Formula & System & Method & Length of the shortest bond between central Co and ligand N [Å] & max. central atom-ligand distance d(Co-N) [Å] & Angle between two Co–N bonds [degrees] \\
\hline
gaseous Co(iPr-amd)⁺ & quartet, cation of: (N,N'-diisopropylacetamidinato)cobalt & ωB97X-D3(BJ) & 1.899 & 1.905 & 71 \\